DFT results

According to r²SCAN, Cs2VOF5 (I4mm) has a V–O nearest-neighbor distance of 1.61 angstrom, a V–F nearest-neighbor distance of 1.84 angstrom and a Cs–F nearest-neighbor distance of 3.16 angstrom. At the r²SCAN level, BaPdZnGa (R3m) shows a Pd–Ga nearest-neighbor distance of 2.56 angstrom, a Zn–Ga nearest-neighbor distance of 2.64 angstrom and a Ba–Pd nearest-neighbor distance of 3.25 angstrom. At the r²SCAN level, Na₂TiSiS₅ (#36) shows a Si–S nearest-neighbor distance of 2.04 angstrom, a Ti–S nearest-neighbor distance of 2.18 angstrom and a Na–S nearest-neighbor distance of 2.83 angstrom. At the r2SCAN+rVV10 level, K2LiGeCl5 (Cmc21) shows a Ge–Cl nearest-neighbor distance of 2.32 angstrom, a Li–Cl nearest-neighbor distance of 2.36 angstrom and a K–Cl nearest-neighbor distance of 3.03 angstrom. At the r²SCAN level, Ca₅Sn₂P₆ (#55) shows a Sn–P nearest-neighbor distance of 2.48 angstrom and a Ca–P nearest-neighbor distance of 2.90 angstrom. According to r2SCAN+rVV10, K2Ag2MgBr6 (C2/m) has an Ag–Br nearest-neighbor distance of 2.56 angstrom, a Mg–Br nearest-neighbor distance of 2.66 angstrom and a K–Br nearest-neighbor distance of 3.23 angstrom. According to r2SCAN+rVV10, C₆H₁₁Cl₃O₂ (#4) has a H–O nearest-neighbor distance of 0.98 angstrom, a C–H nearest-neighbor distance of 1.09 angstrom and a C–Cl nearest-neighbor distance of 1.80 angstrom. At the r2SCAN+rVV10 level, K₂CaHgBr₆ (#146) shows a Hg–Br nearest-neighbor distance of 2.78 angstrom, a Ca–Br nearest-neighbor distance of 2.84 angstrom and a K–Br nearest-neighbor distance of 3.22 angstrom. According to r2SCAN+rVV10, RbLiPdCl₆ (#149) has a Pd–Cl nearest-neighbor distance of 2.33 angstrom, a Li–Cl nearest-neighbor distance of 2.50 angstrom and a Rb–Cl nearest-neighbor distance of 3.23 angstrom. According to r2SCAN+rVV10, Rb₂NaIrCl₆ (#164) has an Ir–Cl nearest-neighbor distance of 2.37 angstrom, a Na–Cl nearest-neighbor distance of 2.69 angstrom and a Rb–Cl nearest-neighbor distance of 3.38 angstrom. According to r²SCAN, Hf5MnRu4 (P4/mmm) has a Hf–Mn nearest-neighbor distance of 2.74 angstrom and a Hf–Ru nearest-neighbor distance of 2.76 angstrom. At the r²SCAN level, Zr₅ZnAl₄ (#123) shows a Zr–Zn nearest-neighbor distance of 2.92 angstrom and a Zr–Al nearest-neighbor distance of 2.98 angstrom.